Calculated properties

With r2SCAN, we obtain for Sc₄InN₅ in I4/m an electron band mass of 0.52 mₑ.
Calculations on Sn₂BaTe₃ in P3̄m1 (P3m1 ordering, 33% unlike pairs) with r2SCAN yield an electron band mass of 0.28 mₑ.
Calculations on C10H6S2 in P-1 (on the lattice of C10H6Se2) with r2SCAN+D3(BJ)-ATM yield an electron band mass of 1.76 mₑ.
With r2SCAN+D3(BJ), we obtain for BiGaO3 in P4mm an electron band mass of 0.36 mₑ.
Calculations on C7H3F2P in P21/m with r2SCAN+D4 yield an electron band mass of 2.73 mₑ.
Calculations on FeCaSrH₆ in F4̄3m with SCAN yield an electron band mass of 1.20 mₑ.
With rVV10, we obtain for C₅₂H₄₆O₄ in P1̄ (remark: doubtful: the cell isn't fully relaxed) an electron band mass of 8.68 mₑ.
Calculations on ZrHf₄S₅Se₅ in P3m1 with rVV10 (remark: doubtful: the gap is so narrow that the bands may be inverted) yield an electron band mass of 0.64 mₑ.
With HSE06, we obtain for SrCsCO₃F in P6̄m2 (-3% equibiaxial strain in (112̄0)) an electron band mass of 0.52 mₑ.
Calculations on C₁₀H₄F₃NO₂S in P2₁/c with HSE06+D3(BJ) yield an electron band mass of 8.85 mₑ.
Calculations on Tl₂PbSe₂O₈ in R3̄m with LDA (remark: doubtful) yield an electron band mass of 0.73 mₑ.
With r2SCAN, we obtain for Al₄InSb₂As₃ in I4̄m2 an electron band mass of 0.16 mₑ.
With vdW-DF-cx, we obtain for C₃H₉BrSn in P2₁/m (remark: doubtful) an electron band mass of 0.98 mₑ.
With AM05, we obtain for ReRb₃O₄ in Imm2 an electron band mass of 2.17 mₑ.
With HSE06, we obtain for LiB₃S₅ in P1 an electron band mass of 1.20 mₑ.
With PBEsol, we obtain for Ta₂MgBa₃S₉ in P3̄m1 (remark: doubtful: the gap is so narrow that the bands may be inverted) an electron band mass of 0.22 mₑ.
With TASK, we obtain for Zn₃Be₃Se₅Te in P3m1 an electron band mass of 0.41 mₑ.
With PBEsol, we obtain for BaSbO₃ in C2/m (uniaxial [001] strain of +2.25%, laterally clamped) an electron band mass of 0.26 mₑ.
With GLLB-SC, we obtain for Be₂Si₂P₃Sb in C2 an electron band mass of 0.29 mₑ.
With PBEsol, we obtain for AgCdPS4 in I-4 an electron band mass of 0.28 mₑ.
With HSE06+D3(BJ), we obtain for C₆H₁₆O₁₄ in P1̄ an electron band mass of 0.67 mₑ.
With mBJ, we obtain for AlInCu₂O₄ in P2/m (at 1.5 GPa) an electron band mass of 0.65 mₑ.
Calculations on Tl₃SbF₆ in R3 with PBEsol yield an electron band mass of 1.21 mₑ.
Calculations on MgCdZnHgS4 in Pmm2 with r2SCAN yield an electron band mass of 0.18 mₑ.